Calculated properties

TaNbW$_{4}$ (P$\bar{3}$m1, no. 164), Ta-site Pb (Pb$_{\mathrm{Ta}}$), 1/6 substitution | r2SCAN+SOC | density of electronic states g(E) within roughly 0.4 eV on either side of the Fermi level 0.464 states/eV per atom
MAX-phase Mo$_{2}$GaC, Mo-site Ru (Ru$_{\mathrm{Mo}}$), 1/16 substitution | r2SCAN-L | density of electronic states g(E) within roughly 0.4 eV on either side of the Fermi level 0.608 states/eV per atom
WMo$_{2}$SnS$_{8}$ (P3m1, no. 156), neutral O at an interstitial site (O$_{\mathrm{i}}$), 36 atoms/cell | MS0 | density of electronic states g(E) within roughly 0.4 eV on either side of the Fermi level 0.077 states/eV per atom
CoCu (P3m1, no. 156), Cu-site Ni (Ni$_{\mathrm{Cu}}$) (site 4 of 4), Ni doping level: 25% | HSE12s (remark: doubtful: the cells may be in different spin or electronic states, so their differences needn't come from the stated change) | density of electronic states g(E) within roughly 0.4 eV on either side of the Fermi level 0.291 states/eV per atom | spin polarisation near the Fermi level -21.59 % | M$_{tot}$ per cell 9.2 Bohr magnetons | largest local spin magnetic moment μ$_{spin}$ 2.358 Bohr magnetons
La$_{2}$Cu$_{2}$Ga (P4/mbm, no. 127), Ga-site In (In$_{\mathrm{Ga}}$), 1/6 substitution | HSE12 | density of electronic states g(E) within roughly 0.4 eV on either side of the Fermi level 0.539 states/eV per atom
La$_{2}$Pd$_{3}$AgP$_{4}$ (P$\bar{4}$m2, no. 115) | vdW-DF2 | density of electronic states g(E) within roughly 0.4 eV on either side of the Fermi level 0.426 states/eV per atom
Pd$_{2}$AgZn (Fm$\bar{3}$m, no. 225) | HISS | density of electronic states g(E) within roughly 0.4 eV on either side of the Fermi level 0.167 states/eV per atom
MgCuIn4 (I4/mcm), neutral Cu-on-In antisite, 24-atom cell | rev-vdW-DF2 | density of electronic states g(E) within roughly 0.4 eV on either side of the Fermi level 0.355 states/eV per atom
TaWSi$_{4}$ (C2/m, no. 12), neutral Si vacancy (V$_{\mathrm{Si}}$) (next to 5 Si, 2 Ta and 3 W), 36 atoms/cell | HSE | density of electronic states g(E) within roughly 0.4 eV on either side of the Fermi level 0.258 states/eV per atom
Sc3Zn2Ga (P4/mmm), neutral Sc vacancy (next to 4 Ga and 4 Zn), 24-atom cell | GGA-PBEsol | density of electronic states g(E) within roughly 0.4 eV on either side of the Fermi level 0.796 states/eV per atom
Zr$_{4}$Sn (Imma, no. 74) | DFT-LDA | density of electronic states g(E) within roughly 0.4 eV on either side of the Fermi level 1.180 states/eV per atom
VO2 (Cmcm) | GGA-PBEsol | density of electronic states g(E) within roughly 0.4 eV on either side of the Fermi level 0.432 states/eV per atom | spin polarisation near the Fermi level 84.64 % | largest local spin magnetic moment μ$_{spin}$ 1.348 Bohr magnetons